DFT results

reaction Ni(N2)(g) + e⁻ → Ni(g) + N2⁺(g) + 2e⁻
functional: ωB97M-V//ωB97X-D3(BJ)
remark: not checked against measurements
reaction threshold energy from thermochemistry at 0 K: 16.18 eV

the gas-phase dissociative electron attachment e⁻ + InH3(NHMe2) → InH2(NHMe2)⁻ (as loosely held pieces) + H
functional: ωB97M-V//ωB97X-D3(BJ)
remark: not checked against measurements
reaction threshold energy from thermochemistry at 0 K: 2.28 eV

dissociative electron attachment to gas-phase TiF4(PH3) producing TiF4⁻ and PH3
functional: ωB97M-V//ωB97X-D3(BJ)
remark: not checked against measurements
reaction threshold energy from thermochemistry at 0 K: -1.59 eV

electron-induced heterolytic cleavage NiF(OH) → Ni(OH)⁺ + F⁻ in the gas phase
functional: PBE0-D3(BJ)//ωB97X-D3(BJ)
remark: not checked against measurements
reaction threshold energy from thermochemistry at 0 K: 10.15 eV

electron ionization of gaseous SrF with loss of a neutral fluorine atom to leave Sr⁺ + 2e⁻
functional: B2GP-PLYP-D3(BJ)//ωB97X-D3(BJ)
remark: not checked against measurements
reaction threshold energy from thermochemistry at 0 K: 11.13 eV

gas-phase dissociative ionization e⁻ + WO2Me2 → WO2Me⁺ + CH3 + 2 e⁻
functional: PBE0-D3(BJ)//ωB97X-D3(BJ)
remark: not checked against measurements
reaction threshold energy from thermochemistry at 0 K: 12.12 eV

the gas-phase dissociative ionization e⁻ + BMe(NH2)2 → B(NH2)2 + CH3⁺ + 2 e⁻
functional: PBE0-D3(BJ)//ωB97X-D3(BJ)
remark: not checked against measurements
reaction threshold energy from thermochemistry at 0 K: 14.32 eV

the gas-phase dissociative ionization e⁻ + AlClBr → AlCl + Br⁺ + 2 e⁻
functional: ωB97M-V//ωB97X-D3(BJ)
remark: not checked against measurements
reaction threshold energy from thermochemistry at 0 K: 13.81 eV